| Formula | Space group | System | Method | Remark | Result |
|---|---|---|---|---|---|
| cubic Al1 Ni1 | Pm-3m | step running parallel to [011] on Al-terminated (100) terraces, unreconstructed, one layer high, from the vicinal (6 -1 1) surface with terraces 12.2 Å wide, second lowest-energy edge termination in PBEsol at midway chemical potentials, whose least coordinated atom is Al with 6 neighbours, stoichiometric | r2SCAN+rVV10 on rescaled PBEsol geometries | such dipoles came out smaller than the few measured ones | step dipole moment per repeat unit (positive when it reduces the work function) 0.060 D |
| gas-phase dissociative ionization e⁻ + TiCl(NMe2) → TiCl⁺ + NMe2 + 2 e⁻ | - | - | B2GP-PLYP-D3(BJ)//ωB97X-D3(BJ) | not checked against measurements | 0 K thermochemical threshold energy 10.60 eV |
| (3-aminopropyl)triethoxysilane adsorbed on bare Ru(0001) | - | adsorbed as the whole molecule, 0.63 per square nanometre | vdW-DF2 | the same calculation in r2SCAN+rVV10 missed its lab check | E_slab+ads − E_slab − E_ads,free -1.63 eV |
| CC(O)CO* → CCO* + CO* on Mo(111) | - | - | harmonic transition-state theory on rev-vdW-DF2 | this method missed its lab check on barriers | log10 of the forward rate constant in s⁻¹ at 200 °C 7.4; log10 of the forward rate constant in s⁻¹ at 300 °C 8.5; log10 of the forward rate constant in s⁻¹ at 400 °C 9.2; base-10 logarithm of the per-site reverse rate constant in s⁻¹ at 300 °C and unit coverages 0.9 |